DFT results

We ran HSE06 on TlCu2NbS4 (Ama2) and found that its frequency of the highest optical mode at Γ in the computed cell is 452.1 cm⁻¹.